First-principles data

Within HSE06 on r2SCAN+rVV10 geometries, barium and tungsten co-doped tetragonal-phase Hf₀.₅Zr₀.₅O₂ (P42/nmc), at 6.25% and 6.25% of cation sites, respectively (zero stress, one Hf₁₄Zr₁₄Ba₂W₂O₆₄ special quasirandom structure (SQS)) (remark: not checked against measurements; the tetragonal cell is distorted, and is tetragonal only on average) is found to have a calculated band gap (counting any defect levels) of 4.3 eV.
(Mg, Ta):Hf₀.₅Zr₀.₅O₂, antipolar orthorhombic Pbca, Mg/(all cations) = 3.12%, Ta/(all cations) = 6.25% (zero stress, one Zr₁₅Hf₁₄Ta₂MgO₆₄ special quasirandom structure (SQS)) was studied in r2SCAN+rVV10 (remark: not checked against measurements), where its calculated band gap (counting any defect levels) equals 4.2 eV.
Hf₀.₅Zr₀.₅O₂ (polar orthorhombic Pca2₁) doped with Ba on 3.12% of the cation sublattice and charge-balanced by vacancies on 1.56% of O sites ((111) film, +1% biaxial strain, Zr₁₆Hf₁₅BaO₆₃ SQS cell, homogeneous polarization switching via Pbcm with O crossing the cation planes) was studied in HSE06 on r2SCAN+rVV10 geometries, where its calculated band gap (at the transition state) equals 5.1 eV.
wurtzite AlN co-doped with Li (8.33% of cation sites) and Si (16.7% of cation sites) (fully relaxed, one Al₃₆Si₈Li₄N₄₈ SQS, lowest unconstrained polarization switching pathway found for 48 f.u.) was studied in HSE06 on r2SCAN+rVV10 geometries, where its calculated band gap (at the transition state) equals 3.7 eV.
Within DFT-LDA, HfO₂ (polar orthorhombic Pca2₁) doped with Gd on 12.5% of the cation sublattice and charge-balanced by vacancies on 3.12% of O sites (film constrained in plane to the (001) net of the polar phase, biaxially strained by -2%, own lowest-energy orientation, alloy modeled by one Hf₂₈Gd₄O₆₂ SQS) (remark: not checked against measurements; 4f levels left out) is found to have a calculated band gap (counting any defect levels) of 3.8 eV.
Within HSE06 on r2SCAN+rVV10 geometries, wz-Al₀.₇₅Sc₀.₂₅N with Hf and compensating vacancies on 6.25% and 2.08% of the cation lattice sites, respectively (-1% biaxially strained (0001) film, disorder represented by a single Al₃₂Sc₁₂Hf₃N₄₈ SQS, concerted polarization flip through the flat-layered hexagonal structure) is found to have a calculated band gap (at the transition state) of 2.8 eV.
brookite TiO2 with 2 Ca for Ti and 2 O vacancies in 8 formula units (lowest in energy of the arrangements tried, cell shape and volume relaxed, space group P1) was studied in HSE06 on r2SCAN+rVV10 geometries (remark: not checked against measurements; the brookite cell is probably only metastable; the brookite cell is partly reconstructed; the brookite cell's phonons weren't tested), where its calculated band gap equals 4.7 eV.
an anatase cell of 12 TiO₂ units with B occupying 3 of the Ti sites and 1 of the interstitial sites (lowest in energy of the arrangements tried, cell shape and volume relaxed, space group P1) was studied in GGA-PBEsol (remark: not checked against measurements), where its calculated band gap equals 2.6 eV.
Within HSE06 on r2SCAN+rVV10 geometries, polar orthorhombic (Pca21) HfO2 with Ba on 6.25% of the cation sites and compensating vacancies on 3.12% of the O sites ((001) film at 0% biaxial strain, one quasi-random Hf30Ba2O62 cell, uniform polarization reversal with oxygen crossing the cation planes, through Pbcm) is found to have a calculated band gap (at the transition state) of 5.1 eV.
Pbcn-phase HfO₂ with Y substituting 6.25% of the cations, compensated by O vacancies at 1.56% of O sites (film constrained in plane to the (001) net of the polar phase, biaxially strained by -2%, own lowest-energy orientation, alloy modeled by one Hf₃₀Y₂O₆₃ SQS) was studied in r²SCAN (remark: not checked against measurements), where its calculated band gap (counting any defect levels) equals 3.9 eV.
Within DFT-LDA, (Mg, Zr)-codoped Al₀.₇₅Sc₀.₂₅N in the rocksalt structure (4.17% and 4.17% of cation sites, respectively) (zero stress, one Al₃₂Sc₁₂Zr₂Mg₂N₄₈ special quasirandom structure (SQS)) (remark: the same calculation in HSE06 missed its lab check) is found to have a calculated band gap (counting any defect levels) of 1.4 eV.
polar orthorhombic (Pca21) ZrO2 with Ba on 6.25% of the cation sites and W on 6.25% of the cation sites (stress-free, one quasi-random Zr28Ba2W2O64 cell, uniform polarization reversal through the tetragonal structure) was studied in HSE06 on r2SCAN+rVV10 geometries (remark: the tetragonal structure is distorted), where its calculated band gap (at the transition state) equals 4.2 eV.
Within HSE, Ba-doped tetragonal (P42/nmc) Hf₀.₇₅Zr₀.₂₅O₂ with Ba on 6.25% of cation sites and compensating vacancies on 3.12% of O sites (zero stress, one Hf₂₃Zr₇Ba₂O₆₂ special quasirandom structure (SQS)) (remark: not checked against measurements; the tetragonal cell is distorted, and is tetragonal only on average) is found to have a calculated band gap (counting any defect levels) of 5.7 eV.
anatase-structured TiO₂–HfO₂ ordered as a (001) superlattice (5 + 1 cation layers per period, relaxed at zero stress, C2) was studied in HSE06 on r2SCAN+rVV10 geometries (remark: not checked against measurements), where its calculated band gap equals 3.6 eV.
Within HSE06 on r2SCAN+rVV10 geometries, polar orthorhombic (Pca21) HfO2 with Sr on 6.25% of the cation sites and compensating vacancies on 3.12% of the O sites ((001) film at +2% biaxial strain, one quasi-random Hf30Sr2O62 cell, uniform polarization reversal with oxygen crossing the cation planes, through Pbcm) is found to have a calculated band gap (at the transition state) of 5.0 eV.
Hf₀.₅Zr₀.₅O₂ (polar orthorhombic Pca2₁) doped with Sc on 12.5% of the cation sublattice and charge-balanced by vacancies on 3.12% of O sites ((111) film, +2% biaxial strain, Hf₁₄Zr₁₄Sc₄O₆₂ SQS cell, homogeneous polarization switching via the tetragonal phase) was studied in HSE06 on r2SCAN+rVV10 geometries (remark: the polar phase is strongly distorted), where its calculated band gap (at the transition state) equals 5.3 eV.